Computed values

crystal & symmetry & case & theory & remark & result \\
\hline
TiMoAlN & #164 & - & LDA & - & density of states within about 0.4 eV of the Fermi level 0.615 states/eV per atom \\
Ti$_{4}$GaSn(11$\bar{2}$0) surface & #187 & 4.6 Å film & TM & - & work function 4.3 eV \\
Nb7Ir6 & R-3m & - & GGA-PBEsol & - & density of states within about 0.4 eV of the Fermi level 0.850 states/eV per atom \\
MgGeP$_{2}$ & #122 & Se at the Ge position, 25% Se & mBJ & - & theoretical gap between filled and empty levels 0.436 eV \\
Gd$_{3}$YO$_{6}$ & #148 & Ti at the Y position (site 2 of 2), 1 in 4 & r²SCAN & - & net spin moment of the cell 85 μB; largest spin moment on one atom 6.918 μB \\
Fe$_{3}$Ge & #221 & Ir at the Ge position, 1 in 8 & HSE12 & - & density of states within about 0.4 eV of the Fermi level 0.321 states/eV per atom; spin polarisation near the Fermi level -34.55 %; net spin moment of the cell 75 μB; largest spin moment on one atom 3.312 μB \\
IrNiSe$_{4}$ & #12 & Te at the Se position (next to 2 Ir and 1 Ni), 1 in 24 & HSE03 & - & density of states within about 0.4 eV of the Fermi level 0.317 states/eV per atom \\
MgLa$_{3}$Pt$_{2}$AuIn$_{2}$ & #38 & Ag at the In position, 1 in 8 & r²SCAN+D3(BJ)-ATM & doubtful: it includes the strain energy of another functional's geometry & substitution energy 0.7 eV \\
YbMn$_{2}$Ge$_{2}$ & #139 & - & mBEEF & 4f moments left out & magnetic moment 1.0 μB per atom \\
YTaN$_{2}$(0 1 0) surface & #62 & 4.8 Å film & r²SCAN+SOC & - & density of states within about 0.2 eV of the Fermi level 0.513 states/eV per atom \\
epsilon-Cu$_{3}$Sn(0 0 1) surface & #59 & 9.6 Å film & HSE & doubtful & work function 4.4 eV \\
Si7C & Cm & B substituting for C (site 1 of 2), 16.7% B & r²SCAN & - & density of states within about 0.4 eV of the Fermi level 0.085 states/eV per atom \\
Hf$_{2}$CrSi$_{2}$ & #127 & - & SevenNet-0 (machine-learned potential) & doubtful: the cell is unstable against strain in DFT & shear modulus (Hill average) 55.40 GPa; Young's modulus (Hill average) 148.7 GPa; elastic constant C11 210.7 GPa; elastic constant C12 122.7 GPa; elastic constant C13 133.5 GPa; elastic constant C33 213.4 GPa \\
Mn$_{2}$FeGa(1 1 0) surface & #225 & 6.1 Å film & SOGGA & doubtful: it includes the strain energy of another functional's geometry & surface energy 2.4 J/m² \\
Ba$_{3}$SiCl$_{2}$ & #71 & - & HSE & - & theoretical widest gap near the Fermi level 0.201 eV; theoretical gap between filled and empty levels 0.201 eV \\
ScMoB$_{2}$ & #38 & neutral Sc on the Mo site, 28-atom cell & r²SCAN & - & mean outward shift of the defect site's first shell of neighbours 0.039 Å; largest shift of a host atom 0.046 Å \\